Calculated properties

Na3BN2 (space group I4/mmm) / HSE06 / theoretical minimum direct band gap 2.46 eV / density 2.11 g/cm3 / energy relative to the most stable decomposition products 64 meV/atom [experiment: Na3BN2 (monoclinic, P21/c): density 2.1 g/cm³]
monoclinic BeGeN₂ (space group Pm, monoclinic) / HSE06 / net magnetization 0.00 Bohr magnetons per atom
tetragonal NaRu₂P₂ (space group I4/mmm, tetragonal) / r2SCAN / density 6.15 g/cm3 / energy relative to the most stable decomposition products -39 meV/atom / cohesion energy 4.79 eV per atom / electronic density of states at the Fermi level N(EF) 0.47 per eV per atom
tetragonal SrAu₂Ge₂ (space group P4/nmm, tetragonal) / r2SCAN / net magnetization 0.00 Bohr magnetons per atom
monoclinic Li₃MoO₄(OH) (space group Cc, monoclinic) / at 0 K, r2SCAN+rVV10 / largest linear electro-optic coefficient at constant strain 17.91 pm/V / clamped n³r along the optimal direction 140.6 pm/V / max. n³r^S/ε (ε parallel to the field) 7.87 pm/V
hexagonal ordered Sr₀.₂Ca₀.₈ (space group P6₃/mmc, hexagonal) / r2SCAN+rVV10 / net magnetization 0.11 Bohr magnetons per atom
triclinic CuC₄N₃ (space group P1, triclinic) / r2SCAN / ε∞ 3.99
tetragonal chromium sulfide chloride (CrSCl) (space group I4₁md, tetragonal), transition: Curie / PBE force theorem / θCW (magnetic force theorem) 273 K / spin-wave bandwidth (magnetic force theorem) 91 meV / magnon stiffness calculated with the force theorem 66 meV Å²